[DFT (r2SCAN)] Sc2Pd8Zn2InGa3 [Immm]: mean nearest-neighbour (NN) distance of indium for a coordination number of 8 = 2.785 Å